orthorhombic HfNb5 in Cmmm, #65 by r²SCAN → imaginary part of the interband dielectric function at 0.5 eV 107, imaginary part of the interband dielectric function at 0.75 eV 47, imaginary part of the interband dielectric function at 1 eV 36, imaginary part of the interband dielectric function at 1.25 eV 21, imaginary part of the interband dielectric function at 1.5 eV 16, imaginary part of the interband dielectric function at 2 eV 14